Calculated properties

At the r2SCAN level, Ca2PtIrO6 in C2/m shows a nearest neighbours (Ir–O) of 1.96 Å, a nearest neighbours (Pt–O) of 2.02 Å and a nearest neighbours (Ca–O) of 2.31 Å.
According to r2SCAN, ordered Na0.5Li0.5F in R-3m, rhombohedral has a field gradient Vzz (Na) of -0.87 ×10²¹ V/m², a field gradient's asymmetry (Na) of 0.00, a quadrupole coupling size (Na) of 2.19 MHz, a highest NQR line (Na) of 1.09 MHz, a field gradient Vzz (Li) of 0.085 ×10²¹ V/m² and a field gradient's asymmetry (Li) of 0.00.
At the HSE06 level, SrCa7Mn6Ti2O24 in Amm2 shows a sizes of the largest moments within atomic spheres (Mn) of 2.56 μB.
According to r2SCAN+rVV10, (C12H10O4N2)Cl2 in C2 has an electron density of states mass of 11 m_e, an effective density of conduction states at 300 K of 9.8e+20 per cm³, a distance to the next conduction band of 0.48 eV, a hole mass of 9.0 m_e, a hole density of states mass of 12 m_e and an effective density of valence states at 300 K of 1.1e+21 per cm³.
According to r2SCAN, HfMgLi2O4 in I-4m2, tetragonal has a calculated band gap of 4.19 eV.
According to r2SCAN, ordered ZnTe0.2Se0.8 in I-4m2, tetragonal has a shear modulus of 28.9 GPa, a Young's modulus of 74.9 GPa, a Poisson ratio of 0.30, a density of 5.37 g/cm³, a hydrostatic bulk modulus of 61.6 GPa and a universal anisotropy index of 0.76.
At the HSE06 level, NiKAsO4 in R-3, rhombohedral shows a calculated band gap of 4.81 eV.
At the r2SCAN level, CrW2V in Fm-3m, cubic shows an interband ε2 (0.5 eV) of 59, an interband ε2 (0.75 eV) of 39, an interband ε2 (1 eV) of 42, an interband ε2 (1.25 eV) of 40, an interband ε2 (1.5 eV) of 29 and an interband ε2 (2 eV) of 27.
According to r2SCAN+rVV10, RbCrSe2 in R-3m has a volume of 24.4 Å³/atom.
At the HSE06 level, AmK2F7 in C2/c, monoclinic shows a calculated band gap of 2.33 eV.
At the r2SCAN level, RhNiSc6 in I4/mmm, tetragonal shows a formation energy of -0.34 eV/atom.
According to r2SCAN+rVV10, HgAgNa2Cl5 in Cmc21, orthorhombic has an energy above hull of 46 meV/atom, a cohesive energy of 2.75 eV/atom, a density of 4.07 g/cm³ and a formation energy with spin-orbit coupling of -1.335 eV/atom.
According to r2SCAN+rVV10, Eu4OBr6 in P63mc has a gap slope with pressure of 70.6 meV/GPa, a calculated gap slope with log volume of -2.68 eV, a calculated least direct gap slope with log volume of -2.76 eV, a log moment slope with log volume of 0.01 and a hydrostatic bulk modulus of 37.9 GPa.
According to r2SCAN, Sn2PtSr in Immm, orthorhombic has an absorption of a small sphere in water (400 to 700 nm) of 18 μm²/μm³ and an absorption of a small sphere in water (700 to 1350 nm) of 6.9 μm²/μm³.
At the r2SCAN level, CuAu5Ga4 in C2/m shows a mean Bader basin volume (Cu) of 14.1 Å³, a mean Bader basin volume (Au) of 21.2 Å³ and a mean Bader basin volume (Ga) of 14.3 Å³.
According to r2SCAN, NpRh2Ag3S6 in C2/m, monoclinic has a formation energy of -0.74 eV/atom.
According to r2SCAN, Sn2In3Ni5 in Cmcm, orthorhombic has a mean interband ε2 from 800 to 2500 nm of 27.
According to r2SCAN, BiAu2Ca5 in I4/mcm, tetragonal has an electrons per atom (filled shells, Au 5d) of 9.8, a band centre from the Fermi level (filled shells, Au 5d) of -4.95 eV, an electrons per atom (filled shells, Bi 6s) of 1.9, a band centre from the Fermi level (filled shells, Bi 6s) of -11.09 eV, an electrons per atom (filled shells, Bi 6p) of 4.9 and a band centre from the Fermi level (filled shells, Bi 6p) of -2.60 eV.
At the r2SCAN level, GaCrMo2 in Ama2, orthorhombic shows a resistivity times mean free path along worst axis of 16.1 ×10⁻¹⁶ Ω m².
According to r2SCAN, Ag2Y3Si4 in C2/m, monoclinic has an electrons per atom (filled shells, Y 4d) of 2.2, a band centre from the Fermi level (filled shells, Y 4d) of -2.52 eV, an electrons per atom (filled shells, Ag 4d) of 9.7, a band centre from the Fermi level (filled shells, Ag 4d) of -6.01 eV, an electrons per atom (filled shells, Si 3p) of 3.2 and a band centre from the Fermi level (filled shells, Si 3p) of -3.26 eV.
At the HSE06 level, InBiBa2O6 in Pn-3, cubic shows a calculated least direct gap of 1.12 eV, a calculated band gap with spin-orbit coupling of 1.12 eV and a calculated least direct gap with spin-orbit coupling of 1.12 eV.
At the r2SCAN+rVV10 level, C4H7NO6P2S2 in P-1, triclinic shows a distance to the next valence band of 0.25 eV.
According to r2SCAN+rVV10, TlNaK2P2 in Ibam, orthorhombic has a band centre from the valence band top (filled shells, P 3p) of -1.26 eV.
At the r2SCAN+rVV10 shifted to the HSE06 gap level, PrRbTe4 in P4/nbm, tetragonal shows a refractive index at 589 nm (across c) of 4.62 and a refractive index at 589 nm (along c) of 2.75.
At the r2SCAN level, Pt4Ni5Co2 in C2/m, monoclinic shows a sizes of spin moments (with spin-orbit coupling, Co) of 2.16 μB, a sizes of spin moments (with spin-orbit coupling, Ni) of 0.88 μB, a sizes of spin moments (with spin-orbit coupling, Pt) of 0.34 μB and a net spin moment (with spin-orbit coupling) of 9.40 μB per formula unit.
According to r2SCAN, Os3URb2O12 in C2, monoclinic has a states at Fermi level with spin-orbit coupling of 0.30 per eV per atom.
According to r2SCAN+rVV10, C15H10ClNO4S in P-1, triclinic has an electrons per atom (filled shells, N 2p) of 3.7, a band centre from the valence band top (filled shells, N 2p) of -5.66 eV, an electrons per atom (filled shells, S 3p) of 1.4, a band centre from the valence band top (filled shells, S 3p) of -7.66 eV, an electrons per atom (filled shells, Cl 3p) of 5.1 and a band centre from the valence band top (filled shells, Cl 3p) of -3.13 eV.
According to r2SCAN, ZnScGaO4 in R3m has a volume of 11.3 Å³/atom.
According to r2SCAN+rVV10, SnCaSr2N in P4/mmm, tetragonal (remark: metallic, and in good metals electrons carry most of the heat) has a bulk over shear modulus of 1.44, a longitudinal sound speed of 4.74 km/s, a transverse sound speed of 2.85 km/s, a mean sound speed of 3.15 km/s, a Debye temperature of 314 K and a minimum lattice thermal conductivity of 0.65 W/(m K).
According to r2SCAN, CrIr2 in Pnma has a shear modulus of 177 GPa, a Young's modulus of 435 GPa, a Poisson ratio of 0.23, a density of 17.8 g/cm³, a hydrostatic bulk modulus of 268 GPa and a universal anisotropy index of 0.03.
According to r2SCAN+rVV10 shifted to the HSE06 gap, RbCrP2Se5S2 in C2 has a refractive index at 589 nm (nearly perpendicular to the ab plane) of 2.52, a refractive index at 589 nm (along b) of 2.71 and a refractive index at 589 nm (at 3° from a) of 2.87.
According to r2SCAN, GaCuCa2 in P21/m, monoclinic has a mean Bader basin volume (Ca) of 16.6 Å³, a mean Bader basin volume (Cu) of 31.0 Å³ and a mean Bader basin volume (Ga) of 36.6 Å³.